First-principles data

Compound, Symmetry, Theory, Mean distance from the Sb site to its first shell of neighbours [Å]
monoclinic CoLaSb3, C2/m, PBEsol, 2.727
monoclinic Al2N7PSb6, Cm, PBE, 2.436
monoclinic Na6Sb2Zn, C2/m, PBEsol, 2.642
monoclinic As2Ga3N4Sb3, Cm, PBE, 2.322
Al3B5Sb8, Pm, PBE+D3(BJ), 2.298
monoclinic AlFeO6Sb2, C2/m, PBEsol, 2.052